With HSE06 with r2SCAN's spin-orbit shift, we obtain for PdSe2 on MoO3 (remark: unreliable, as it has next to no gap) a calculated E_g(MoO3) of 3.04 eV and a calculated E_g(PdSe2) of 2.25 eV.

With HSE06 with r2SCAN's spin-orbit shift, we obtain for a vertical PtTe2/In2Se3-oct heterostructure of monolayers (remark: unreliable, as it has next to no gap) a calculated E_g(In2Se3-oct) of 1.50 eV and a calculated E_g(PtTe2) of 0.646 eV.

With HSE06 with r2SCAN's spin-orbit shift, we obtain for BN on PtSSe a calculated E_g(PtSSe) of 2.11 eV and a calculated E_g(BN) of 5.65 eV.

With HSE06 with r2SCAN's spin-orbit shift, we obtain for a vertical BiOCl/MoS2 heterostructure of monolayers a calculated E_g(MoS2) of 2.07 eV and a calculated E_g(BiOCl) of 3.51 eV.